Calculated properties

r²SCAN run on orthorhombic CaAu6Zn6 (No. 71) finished: reflectance (λ = 450 nm) = 73 %, reflectance (λ = 550 nm) = 73 %, reflectance (λ = 633 nm) = 76 %, reflectance (λ = 650 nm) = 77 %